- bare Ir(111), reaction OMe* + H* → MeOH (ligand's removal by adsorbed hydrogen; following MeOH → OMe* + H*), 1.02 nm² cell: r²SCAN+rVV10 zero-point contribution to the forward activation energy, from the start of the path -0.05 eV, zero-point vibrational contribution to the energy of reaction to the separated products 0.14 eV
- amorphous multicomponent oxide with In, Ga and Zn cations in a mole ratio of 1:1:4, H atom (of a hydroxyl; nearest O at 0.983 and 1.82 Å; its O has Ga at 1.91 Å (which has 4 O), Zn at 2.06 Å (3 O), Zn at 2.46 Å (5 O)) at interstitial H (charge -1; as a hydroxyl; nearest metals Ga at 2.4 Å, Zn at 2.5 Å, Zn at 2.6 Å, Ga at 2.8 Å and Ga at 3.0 Å): HSE06 on r²SCAN geometries (remark: such values missed their lab check, which had only other elements; a learned potential made the glass; it may ionize in a larger cell; metals trap two of the electrons, and in HSE06 such forms are almost never as stable as charge +1) ²H quadrupole coupling constant C_Q 0.239 MHz, electric field gradient asymmetry parameter 0.04
- V_O in TaN(001)/a-SiO$_2$/TaN(001) with 4.0×10¹⁴ cm⁻² extra O, site in the amorphous SiO$_2$ film with 2 Si bonds, 3.9 Å from the electrode's outermost plane at interface 2, 8.0×10¹³ cm⁻²: DFT-r2SCAN (remark: one site in one model; in the electrode's N vacancy, the O ends in a void beside the site; not checked against measurements) energy change on transferring O from this site to an interstitial site within the gate metal (negative if favorable) 3.15 eV, O scavenging energy with this site's O substituting at an already empty N site in the electrode (negative = energy gain) 3.05 eV
- reaction SiCH3* + H* → CH4* + Si* on Si-terminated ZrSi2(021) (axes c < a < b): harmonic transition-state theory on RPBE//rev-vdW-DF2 log10 of the forward rate constant in s⁻¹ at 200 °C, per site at unit coverages -11.6, log10 of the forward rate constant in s⁻¹ at 300 °C, per site at unit coverages -7.3, log10 of the forward rate constant in s⁻¹ at 400 °C, per site at unit coverages -4.2, log10 of the backward rate constant in site⁻¹ s⁻¹ at 300 °C and unit coverages -5.7
- diamond cubic Si, substitutional chromium atom (Cr$_{Si}$), defect conc. 1E20/cm³, zero charge, 2 unpaired e⁻: HSE06 (partly with r²SCAN force constants) + T-matrix and Boltzmann transport (remark: the same calculation in r2SCAN missed its lab check; leaves out scattering by the defect's spin or reorientation; from a small supercell, whose images affect the defect strongly) lattice thermal conductivity at 300 K with a boundary scattering length of 20 nm 13.0 W m⁻¹ K⁻¹, lattice thermal conductivity at 300 K with a boundary scattering length of 100 nm 24.5 W m⁻¹ K⁻¹, lattice thermal conductivity at 300 K with a boundary scattering length of 1000 nm 39.4 W m⁻¹ K⁻¹
- amorphous SiO$_2$ with 4.1 OH/nm², reaction O-H* + Ru(EtCp)2 → O-Ru(EtCp)* + EtCpH (Ru(EtCp)2 = bis(ethylcyclopentadienyl)ruthenium) at a full inhibitor layer of acetic acid (bound by AcOH + OH* → C2H3O2* + H2O; 3.4 per nm²), 1.45 nm² supercell: r²SCAN+rVV10 (remark: one patch of a glass that a learned potential made; the slab has a lower form) d$_{TS}$(H–C), reacting atoms 1.38 Å, d$_{TS}$(Ru–O), reacting atoms 4.00 Å, d$_{TS}$(O–H), reacting atoms 1.28 Å, transition-state Ru···C separation, minimum of 5 reacting pairs 2.12 Å, longest reacting Ru–C distance at the TS (of 5) 2.94 Å
- BPSG with an atomic ratio B:P:Si = 3:2:14 (modeled as Si$_{28}$B$_6$P$_4$O$_{75}$), reaction P=O + H2O → P(OH)-OH of one molecule with one P=O bond, at one 1.45 Å bond picked as typical, with the attacked P bonded to O at 1.45, O at 1.57, O at 1.57 and O at 1.58 Å, and the double bond's O to P at 1.45 Å, the 2nd of 2 such: rev-vdW-DF2 on r²SCAN+rVV10 geometries (remark: the same calculation in r2SCAN+rVV10 missed its lab check on reaction energies; the glass is a bond-switching model) ΔE$_{rxn}$ (vs. free molecule + empty glass, negative = favourable) 0.03 eV
- gaseous NiCl2(AsH3)⁻, doublet, anion of: (arsine)dichloronickel: ωB97X-D3(BJ) Hirshfeld spin population on the arsine ligand 0.03
- gaseous InMe2(OAc)⁻, doublet, rearranged, anion of: (acetato)dimethylindium: ωB97X-D3(BJ) shortest In–C distance 2.203 Å, shortest In–O distance 2.201 Å
- aqueous-phase scission of the silicon–germanium bond in SiH$_2$(GeH$_3$)-GeH$_3$ (a molecular model for SiGe) by the F⁻ ion, 3 additional explicit H₂O, etchant at 1 mol L⁻¹, associative reaction path: ωB97M-V/SMD//B3LYP-D4 (remark: this method missed its lab check; ωB97M-V's barriers for Ge and SiGe are far above those from measured etch rates) gas-phase electronic contribution to the activation free energy at 25 °C -51.7 kJ mol⁻¹, continuum solvation contribution to the Gibbs energy of activation at 25 °C 77.4 kJ mol⁻¹, ZPE contribution to ΔG‡ at 25 °C -4.6 kJ mol⁻¹, thermal enthalpy term ΔH‡_therm of the Gibbs energy of activation at 25 °C -1.3 kJ mol⁻¹, entropy correction (-TΔS) to the Gibbs activation energy at 25 °C 57.8 kJ mol⁻¹
- Sr:Hf$_{0.5}$Zr$_{0.5}$O$_2$ in the antipolar Pbca phase, 3.12 cation% Sr, with compensating V_O on 1.56% of O sites, fully relaxed Zr$_{16}$Hf$_{15}$SrO$_{63}$ supercell, one special quasi-random structure: DFT-PBEsol (remark: not checked against measurements) energy relative to the polar orthorhombic Pca2_1 phase -13.1 meV per formula unit
- Y2Rh3Ge (space group R-3m): r²SCAN with spin–orbit coupling + Boltzmann transport (remark: the same calculation in r2SCAN missed its lab check) λ$_a$ at 295 K, electron mean free path from (ρλ)_a/ρ$_{ph}$,a 4.90 nm, electron mean free path in the c direction at 295 K, as the ρλ product over the electron-phonon resistivity 4.92 nm, current-weighted average electronic mean free path in the a direction at 295 K 5.78 nm, λ$_e$ along c (current-weighted, T = 295 K) 5.26 nm
- Si-doped polar orthorhombic ZrO$_2$ (Pca2₁) with Si on 6.25% of cation sites, on a (001) polar-phase template at +3% epitaxial strain, in its own energetically favored orientation, one Zr$_{30}$Si$_2$O$_{64}$ quasirandom configuration: r²SCAN+rVV10 (remark: the best-oriented polar phase is strongly distorted) effective coordination number (ECN) of Si 4.5, d$_{mean}$(Si), bond length 1.712 Å, effective coordination number (ECN) of Zr 6.0, d$_{mean}$(Zr), bond length 2.127 Å, effective coordination number (ECN) of O 2.8, d$_{mean}$(O), bond length 2.077 Å
- (110) surface of molybdenum with a 2×1 superstructure of oxygen in threefold hollows at half-monolayer coverage, surface Mo atom (bonded to O and 10 Mo, and to F of the adsorbate; 1.1 Å below the adsorbate-free surface's top heavy atom; one of 4 alike) beside reacted XeF2 (split into Xe (with no bond to the surface) and 2 × F (on Mo)), surface coverage 0.89 nm⁻²: PBEsol ΔSCF on r²SCAN+rVV10 geometries (remark: its lab check passed, but had no case like this; other products may be lower) Mo 3d5/2 core-level binding energy (CLBE, Fermi-level reference, aligned to one measured peak) 228.08 eV, XPS chemical shift of Mo 3d5/2 from the substrate component 0.18 eV
- amorphous In-Ga-Zn oxide (In:Ga:Zn = 1:4:1), In atom (bonded to 5 O; 3.18 Å from the defect) at interstitial H (charge +1; as a hydroxyl; nearest metals In at 2.5 Å, In at 2.7 Å, Ga at 3.0 Å, In at 3.2 Å and In at 3.3 Å): DFT-r2SCAN (remark: such values missed their lab check, which had only other elements; a learned potential made the glass) ¹¹⁵In C_Q -191 MHz, electric field gradient asymmetry parameter 0.78
- gas-phase dissociative electron attachment e⁻ + P(OH)3 → P(OH)2⁻ (as loosely held pieces) + OH: PBE0-D3(BJ)//ωB97X-D3(BJ) (remark: not checked against measurements; a ground state's spin is unsure) thermochemical onset at 0 K 3.73 eV
- beta-Si$_3$N$_4$, gold at the silicon position (Au$_{Si}$), charge 0, spin 1/2, about C1 symmetry, nucleus: N with 3 Si at 1.73 to 1.74 Å, 2.67 Å from the atom with the most spin: DFT-HSE06 (remark: the ground state is unsure) isotropic ¹⁴N hfcc 3.70 MHz, ¹⁴N dipolar HFCC A$_{dip}$ (A∥ = A$_{iso}$ + 2A_dip) 1.73 MHz, C$_Q$(¹⁴N) -2.21 MHz, asymmetry parameter η 0.21, N↑ − N↓ in the atom's Voronoi cell 0.029 electrons, PAW-sphere s spin population of the atom 0.002 electrons
- Ru(tmm)(CO)3 adsorbed on Al-terminated RuAl(100), tmm: trimethylenemethane: rev-vdW-DF2 (remark: this method missed its lab check on binding energies) adsorption Gibbs free energy ΔG$_{ads}$(T, p) at T = 200 °C and p = 10 Pa, harmonic approximation -0.18 eV, adsorption Gibbs free energy ΔG$_{ads}$(T, p) at T = 300 °C and p = 10 Pa, harmonic approximation 0.11 eV, adsorption Gibbs free energy ΔG$_{ads}$(T, p) at T = 400 °C and p = 10 Pa, harmonic approximation 0.39 eV
- heavily tellurium-doped 3C-SiC (F-43m) with 1.56% silicon-site substitution (7.6×10²⁰ cm⁻³), neutral dopants arranged periodically, fixed undoped r2SCAN cell, without spin-orbit interaction: HSE06 on r²SCAN geometries (remark: not checked against measurements) carrier group velocity at the Fermi surface divided by that of the pristine host band, corrected for the array's zone folding 1, spectral weight of the unfolded band at the Fermi surface 92 %, proportion of the band's wavefunction weight on Te sites at E = E$_F$ 11 %, fraction of the band on the replaced host atom prior to doping, at the Fermi surface 1.1 %
- CuAl$_2$ (space group I4/mcm, #140), freestanding 0.75-nm-thick (101)-oriented thin film, 12 atomic layers, Al termination top and bottom, bulk-truncated d$_{12}$(Al–Cu) = 0.34 Å: DFT-r2SCAN (remark: this method missed its lab check on elements' work functions) work function 4.59 eV
- the gas-phase reaction Al(C2H5)2(CH3) → Al(C2H5)(CH2)(CH3) + CH3: a collision-limit estimate on r²SCAN-D4//PBE0-D3(BJ) with Lindemann falloff (remark: not checked against measurements) log10 of an upper bound on the rate constant in s⁻¹ at 300 °C, in 100 Pa of N$_2$ -9.1
- surface step NH* + O* → OH* + N* over Al/Co-terminated CoAl(110): r²SCAN+rVV10//rev-vdW-DF2 (remark: the same calculation in rev-vdW-DF2 missed its lab check; the slab's lower magnetic state isn't used) activation barrier from reactants adsorbed at infinite separation 1.54 eV
- N at the coincidence interface of Ru(0001) with N-terminated wurtzite AlN(000-1), solute on an Ru site, 1.9 Å from the interface, 0.76 nm²/solute, 4:3 matched surface cells, rotated 30°, AlN strained by 0.5%/0.5%: DFT-r2SCAN (remark: not checked against measurements; an idealized interface, with no sites tried inside the AlN) impurity segregation energy, bulk Ru interstitial site as zero (negative = exothermic segregation) -0.21 eV
- antipolar orthorhombic (Pbca) HfO2 with Ce on 6.25% of the cation sites, clamped to the polar phase's (001) plane at -2% biaxial strain, in its own lowest orientation, one quasi-random Hf30Ce2O64 cell: HSE06 on r²SCAN+rVV10 geometries (remark: not checked against measurements) shift of the highest occupied level from its position in the polar Pca2_1 film, using anion alignment -0.17 eV, ΔE$_{CBM}$ vs polar Pca21 film (anion alignment) -0.14 eV